First-principles data

With r2SCAN+D3(BJ)-ATM, we obtain for a (110)-oriented Ba<sub>5</sub>Bi<sub>2</sub>O<sub>2</sub> surface (C2/m, no. 12) (10.3 Å slab) a surface energy per unit area of 0.49 J/m^2.
Calculations on a (110)-oriented Y<sub>3</sub>Cu surface (P4/mmm, no. 123) (9.8 Å slab) with LDA (remark: doubtful: it includes the strain energy of another functional's geometry) yield a surface energy per unit area of 1.22 J/m^2.
Calculations on a (100)-oriented Y2RuF2 surface (I4/mmm) (t_film = 12.2 Å) with vdW-DF2 (remark: doubtful: it includes the strain energy of another functional's geometry) yield a surface energy per unit area of 1.14 J/m^2.
Calculations on the (110) surface of FePt5 (P4/mmm) (5.8 Å film) with PET-OMat-S (machine-learned potential) yield a surface energy per unit area of 2.00 J/m^2.
Calculations on a (11-20)-oriented MgZnSSe surface (R3m, no. 160) (4.0 Å slab) with PBEsol yield a surface energy per unit area of 0.44 J/m^2.
Calculations on a (100)-oriented PtPdZn<sub>4</sub> surface (C2/m, no. 12) (16.2 Å slab) with PBEsol yield a surface energy per unit area of 1.12 J/m^2.
With PBEsol, we obtain for the (100) surface of Mg2InBi (Pmmn) (10.6 Å film) (remark: doubtful: the cells may differ in a second way, such as a distortion that only some of them made, so their differences needn't come from the stated change) a surface energy per unit area of 0.39 J/m^2.
Calculations on a (11-20)-oriented InSiO<sub>3</sub> surface (P-31m, no. 162) (4.8 Å slab) with r2SCAN+D4 yield a surface energy per unit area of 1.02 J/m^2.
Calculations on a (110)-oriented MgNbCo<sub>2</sub> surface (P4/mmm, no. 123) (8.6 Å slab) with mBEEF (remark: doubtful: it includes the strain energy of another functional's geometry) yield a surface energy per unit area of 2.00 J/m^2.
With LDA, we obtain for the (010) surface of ScZr4In (Cmmm) (21.2 Å film) (remark: doubtful: it includes the strain energy of another functional's geometry) a surface energy per unit area of 2.15 J/m^2.
With PBEsol, we obtain for a (110)-oriented TaPt surface (P4/nmm, no. 129) (11.8 Å slab) a surface energy per unit area of 2.23 J/m^2.
With LDA, we obtain for the (110) surface of TaNb2Al (P4/mmm) (11.9 Å film) (remark: doubtful: it includes the strain energy of another functional's geometry) a surface energy per unit area of 2.41 J/m^2.
With PET-OMat-S (machine-learned potential), we obtain for a (010)-oriented CaPdCd surface (Pnma, no. 62) (8.6 Å slab) a surface energy per unit area of 0.74 J/m^2.
With HSE06, we obtain for a (110)-oriented Ba<sub>2</sub>SrGa surface (P4/mmm, no. 123) (11.6 Å slab) (remark: doubtful: it includes the strain energy of another functional's geometry) a surface energy per unit area of 0.39 J/m^2.
With PBEsol, we obtain for a (11-20)-oriented Ni<sub>2</sub>AgIn<sub>2</sub> surface (P3m1, no. 156) (8.6 Å slab) a surface energy per unit area of 1.17 J/m^2.
Calculations on a (10-10)-oriented Fe<sub>2</sub>Co<sub>3</sub>Ga surface (P-3m1, no. 164) (3.4 Å slab) with HSE06 (remark: doubtful: it includes the strain energy of another functional's geometry) yield a surface energy per unit area of 2.27 J/m^2.
Calculations on the (010) surface of HfGeO4 (P21212) (10.0 Å film) with r2SCAN+rVV10 (remark: doubtful: it includes the strain energy of another functional's geometry) yield a surface energy per unit area of 1.64 J/m^2.
Calculations on a (001)-oriented KHSe<sub>3</sub> surface (P-1, no. 2) (6.3 Å slab) with r2SCAN (remark: doubtful: it includes the strain energy of another functional's geometry) yield a surface energy per unit area of 0.17 J/m^2.
Calculations on the (10-10) surface of Y3PtZn3Si2 (P-62m) (5.9 Å film) with PBEsol yield a surface energy per unit area of 1.58 J/m^2.
With HSE06, we obtain for a (110)-oriented SrMg<sub>2</sub>Au surface (Cmcm, no. 63) (8.2 Å slab) (remark: doubtful: it includes the strain energy of another functional's geometry) a surface energy per unit area of 0.79 J/m^2.
With r2SCAN+rVV10, we obtain for a (11-20)-oriented Hf<sub>2</sub>Ni<sub>3</sub>CuAl<sub>2</sub> surface (P3m1, no. 156) (6.1 Å slab) a surface energy per unit area of 2.48 J/m^2.
With PBEsol, we obtain for a (11-20)-oriented BiInF<sub>6</sub> surface (R-3, no. 148) (11.7 Å slab) a surface energy per unit area of 0.48 J/m^2.
Calculations on a (100)-oriented CoAgAl<sub>2</sub> surface (I-4m2, no. 119) (5.5 Å slab) with LDA (remark: doubtful: it includes the strain energy of another functional's geometry) yield a surface energy per unit area of 1.86 J/m^2.
Calculations on a (110)-oriented MgNbPt<sub>2</sub> surface (P4/mmm, no. 123) (10.1 Å slab) with WC (remark: doubtful: it includes the strain energy of another functional's geometry) yield a surface energy per unit area of 2.11 J/m^2.